Computed values

Formula	Symmetry	System	Method	Computed band gap [eV]
Hg4Se3Te	P3m1	-	HSE06	0.00
Ni3FeSi8	Cmmm, orthorhombic	-	PBEsol	0.00
Al6N5P	P-6m2, hexagonal	-	r²SCAN+D3(BJ)	1.70
W2Se3S	Cm, monoclinic	under biaxial strain of +0.8% in the (001) plane	optB88-vdW	0.94